First-principles data

r²SCAN predicts that ScTi5N4 in #12 (remark: +1.27 eV on another face) has an adsorption energy of H less that of OH by r2SCAN of 0.92 eV.
r²SCAN gives YZr4N4 in C2/m (slab: large) (remark: +1.54 eV on another face) an adsorption energy of H less that of OH by r2SCAN of 1.09 eV.
r²SCAN predicts that Zr5BN4 in #87 (remark: +1.27 eV on another face) has an adsorption energy of H less that of OH by r2SCAN of 1.06 eV.